Cr₃Mg₂YS₈ (R-3m) was studied in r²SCAN, where its highest zone-centre line's slope with pressure equals 6.71 cm⁻¹ per GPa, its highest zone-centre line's Grüneisen parameter equals 1.39, its highest Raman-active line's slope with pressure equals 6.71 cm⁻¹ per GPa, its least Grüneisen parameter of a zone-centre line above 50 cm⁻¹ equals -0.61, its bulk modulus under hydrostatic pressure equals 78 GPa and its highest vibration at Γ, without the longitudinal shift equals 377 cm⁻¹.